DFT results

Calculations on TaNb2Au3 (space group P4/mmm) (on the lattice of TaNb2Rh3) with HISS yield an electronic density of states near the Fermi level (within about 0.2 eV) of 0.426 states/eV per atom.